Crystal & Symmetry & Theory & Remark & Result \\
\hline
Y2Se2Te & Immm, orthorhombic & LDA & - & hole mass (harmonic mean over directions) 0.287 m_e; shear modulus (Hill average) 26.24 GPa; Young's modulus (Hill average) 66.08 GPa; Poisson's ratio (Hill average) 0.259; longitudinal speed of sound in a polycrystal 3.942 km/s \\
Be3MgS3Se & P3m1, trigonal & r2SCAN & - & hole mass (harmonic mean over directions) 0.585 m_e \\
PbSn2S2Se & Cmc21 & r2SCAN & - & hole mass (harmonic mean over directions) 0.368 m_e \\
Cs2SrZnI2Br4 & I4/mmm, tetragonal & r2SCAN & - & hole mass (harmonic mean over directions) 1.176 m_e \\
Ti4Pt4Si3Ge & P-43m, cubic & r2SCAN & - & hole mass (harmonic mean over directions) 0.679 m_e; shear modulus (Hill average) 74.81 GPa; Young's modulus (Hill average) 196.7 GPa; highest zone-centre vibration of the computed cell 366.8 cm⁻¹; energy of mixing from TiPtGe and TiPtSi in the F-43m structure -0.775 meV/atom; Poisson's ratio (Hill average) 0.315 \\
Sn4GeTe5 & I4 & r2SCAN & - & hole mass (harmonic mean over directions) 0.115 m_e \\
Na3In2GaO6 & C2/m, monoclinic & r2SCAN & doubtful & hole mass (harmonic mean over directions) 1.842 m_e \\
KAgCdSeS & P-1, triclinic & PBEsol & - & hole mass (harmonic mean over directions) 0.860 m_e; shear modulus (Hill average) 7.42 GPa; Young's modulus (Hill average) 19.83 GPa; highest zone-centre vibration of the computed cell 344.4 cm⁻¹; Poisson's ratio (Hill average) 0.336; longitudinal speed of sound in a polycrystal 2.552 km/s \\